Computed values

Compound  Space group  System  Method  Result
BiNi2Y5  Fmmm, no. 69  -  DFT (r2SCAN)  density of states within about 0.4 eV of the Fermi level 0.939 states/eV per atom
In3SbTe2  C2/m, no. 12  -  DFT (r2SCAN)  density of states within about 0.4 eV of the Fermi level 0.277 states/eV per atom
Al6Cu3Ni2Co  Cmmm, no. 65  nickel-site gold, substitution level 1/4  hybrid DFT (HSE06)  density of states within about 0.4 eV of the Fermi level 0.157 states/eV per atom; spin polarisation near the Fermi level -9.62 %
In5GeSeS3  Cm, no. 8  -  DFT (r2SCAN)  density of states within about 0.4 eV of the Fermi level 0.242 states/eV per atom
Cu4Pt5  P1, no. 1  neutral vacant platinum site (site 2 of 5), simulation box of 36 atoms  DFT-PBEsol  density of states within about 0.4 eV of the Fermi level 0.815 states/eV per atom
Y2Rh3Au  R-3m  In substituting for Au, 1 in 4  DFT (r2SCAN)  density of states within about 0.4 eV of the Fermi level 0.723 states/eV per atom
Pt2TaS2Se4  Cm, no. 8  neutral vacant platinum site (next to 1 S and 5 Se), simulation box of 27 atoms  HSE12  density of states within about 0.4 eV of the Fermi level 0.171 states/eV per atom
ReMoW2S8  Imm2, no. 44  neutral vacant sulfur site (site 1 of 4), simulation box of 24 atoms  hybrid DFT (HSE06)  density of states within about 0.4 eV of the Fermi level 0.088 states/eV per atom
W2Ru3Ir3  P-6m2  Ta substituting for W (site 1 of 2), 1 in 6  r2SCAN+rVV10  density of states within about 0.4 eV of the Fermi level 0.592 states/eV per atom
Ba3SrMg4Ag4  Amm2  -  DFT (r2SCAN)  density of states within about 0.4 eV of the Fermi level 0.675 states/eV per atom; energy of mixing from BaMgAg and SrMgAg in the I4/mmm structure 0.413 meV/atom
rock-salt InAs  -  indium-site copper, substitution level 1/16  DFT-PBEsol  density of states within about 0.4 eV of the Fermi level 0.540 states/eV per atom
Sc2Ir3Ga  P-3m1  Zn substituting for Ga, 1 in 6  HISS  density of states within about 0.4 eV of the Fermi level 0.133 states/eV per atom
Mo2Ta2CN3  P3m1, no. 156  -  DFT (r2SCAN)  density of states within about 0.4 eV of the Fermi level 0.314 states/eV per atom
NbSi4C5  I-4m2  N substituting for C (site 2 of 3), 1 in 25  r2SCAN+SOC  density of states within about 0.4 eV of the Fermi level 0.307 states/eV per atom
Cu8Ag4O15F  P1, no. 1  -  DFT (r2SCAN)  density of states within about 0.4 eV of the Fermi level 0.406 states/eV per atom
Ni3Si  Pm-3m  Zn substituting for Ni, 1 in 24  r2SCAN+rVV10  density of states within about 0.4 eV of the Fermi level 0.466 states/eV per atom